Simulation summary

r2SCAN+rVV10 predicts that a free-standing (010) film of 6 cation layers cut from polar orthorhombic (Pca21) Hf0.5Zr0.5O2 (polar axis c, Hf and Zr in alternate planes, 2×1 cell, bare, doped with 1 Ti for Hf per 53 Å² cell, dopants in the second cation layer) (remark: not checked against measurements) has a mean bond-vector displacement upon doping in cation plane 1 from the face nearest the dopants of 0.10 angstrom, a mean bond-vector displacement upon doping in cation plane 2 from the face nearest the dopants of 0.15 angstrom, a mean bond-vector displacement upon doping in cation plane 3 from the face nearest the dopants of 0.08 angstrom, a mean bond-vector displacement upon doping in cation plane 4 from the face nearest the dopants of 0.02 angstrom, a mean bond-vector displacement upon doping in cation plane 5 from the face nearest the dopants of 0.01 angstrom and a mean bond-vector displacement upon doping in cation plane 6 from the face nearest the dopants of 0.01 angstrom.
r2SCAN+rVV10 gives a free-standing (100) slab of polar orthorhombic (Pca21) Hf0.5Zr0.5O2 with 6 cation layers (c-axis polar, Hf and Zr planes alternating, 1×2 supercell, no adsorbates, 2 Sc replacing Hf plus 1 O vacancy per 51 Å² cell, dopants in the mid-film layers) (remark: not checked against measurements; the doped film is only metastable) a mean doping-induced bond-vector change in cation layer 1 from the face with the higher pre-doping vacuum level of 0.34 angstrom, a mean doping-induced bond-vector change in cation layer 2 from the face with the higher pre-doping vacuum level of 0.42 angstrom, a mean doping-induced bond-vector change in cation layer 3 from the face with the higher pre-doping vacuum level of 0.39 angstrom, a mean doping-induced bond-vector change in cation layer 4 from the face with the higher pre-doping vacuum level of 0.11 angstrom, a mean doping-induced bond-vector change in cation layer 5 from the face with the higher pre-doping vacuum level of 0.04 angstrom and a mean doping-induced bond-vector change in cation layer 6 from the face with the higher pre-doping vacuum level of 0.03 angstrom.
r2SCAN+rVV10 gives a free-standing (001) film of 6 cation layers cut from polar orthorhombic (Pca21) HfO2 (polar axis c, 1×2 cell, with 2 × (OH⁻ added on the positive face and H⁺ added on the negative face), doped with 2 Sm for Hf and 1 O vacancy per 52 Å² cell, dopants in the outermost cation layer at the polarization's positive face) (remark: not checked against measurements; includes a lasting rearrangement of the host) an average change in bond vectors upon doping, cation layer 1 counted from the polarization-positive face of 0.66 angstrom, an average change in bond vectors upon doping, cation layer 2 counted from the polarization-positive face of 0.24 angstrom, an average change in bond vectors upon doping, cation layer 3 counted from the polarization-positive face of 0.07 angstrom, an average change in bond vectors upon doping, cation layer 4 counted from the polarization-positive face of 0.03 angstrom, an average change in bond vectors upon doping, cation layer 5 counted from the polarization-positive face of 0.01 angstrom and an average change in bond vectors upon doping, cation layer 6 counted from the polarization-positive face of 0.01 angstrom.
r2SCAN+rVV10 gives a free-standing (001) film of 6 cation layers cut from monoclinic (P21/c) ZrO2 (2×1 cell, bare, doped with 2 N for O and 1 O vacancy per 54 Å² cell, dopants in the second cation layer) (remark: not checked against measurements; includes a move of the O vacancy to the surface) a mean bond-vector displacement upon doping in cation plane 1 from the face nearest the dopants of 0.42 angstrom, a mean bond-vector displacement upon doping in cation plane 2 from the face nearest the dopants of 0.24 angstrom, a mean bond-vector displacement upon doping in cation plane 3 from the face nearest the dopants of 0.07 angstrom, a mean bond-vector displacement upon doping in cation plane 4 from the face nearest the dopants of 0.03 angstrom, a mean bond-vector displacement upon doping in cation plane 5 from the face nearest the dopants of 0.02 angstrom and a mean bond-vector displacement upon doping in cation plane 6 from the face nearest the dopants of 0.01 angstrom.
r2SCAN+rVV10 predicts that an M-phase (P21/c) ZrO2 (-111) film with 6 layers of metal ions and vacuum on both sides (bare, 1 Ge_Zr per 44 Å² cell, dopants in the second cation layer) (remark: not checked against measurements) has a mean bond-vector displacement upon doping in cation plane 1 from the face nearest the dopants of 0.12 angstrom, a mean bond-vector displacement upon doping in cation plane 2 from the face nearest the dopants of 0.25 angstrom, a mean bond-vector displacement upon doping in cation plane 3 from the face nearest the dopants of 0.12 angstrom, a mean bond-vector displacement upon doping in cation plane 4 from the face nearest the dopants of 0.06 angstrom, a mean bond-vector displacement upon doping in cation plane 5 from the face nearest the dopants of 0.03 angstrom and a mean bond-vector displacement upon doping in cation plane 6 from the face nearest the dopants of 0.02 angstrom.